[HSE06 on r2SCAN geometries] indium monoarsenide (InAs) (F-43m), in biaxial tension in (111), equal strains in the plane, free along its normal (remark: not checked against measurements): estimated ideal biaxial strength σ_max at ε_peak(r2SCAN) = 10.3 GPa
[PBEsol] zinc monoxide (ZnO) (P63mc), wurtzite structure, in biaxial tension in (11-20), equal strains in the plane, free along its normal (remark: not checked against measurements): theoretical strength σth under biaxial loading (first maximum of true stress vs. strain) = 23.7 GPa, biaxial ε_eng at σ_peak = 13.3 %
[r²SCAN] Co (P63/mmc), in biaxial tension in (10-10), equal strains in the plane, free along its normal (remark: not checked against measurements; the functionals may not fail in the same way; this functional wrongly puts hcp cobalt above fcc, which may make its peak early; in PBEsol an instability sets in before the peak; the crystal gives way abruptly): theoretical strength σth under biaxial loading (first maximum of true stress vs. strain) = 5.68 GPa, biaxial ε_eng at σ_peak = 2.2 %